Calculated properties

- (11-20) SrCd2Sb2 surface [P-3m1], 4.8 Å slab: DFT (PBEsol) electron affinity 2.97 eV
- 3R-MoSe2, two-dimensional crystal, 1 monolayer: PBE+D2 ionization potential 5.30 eV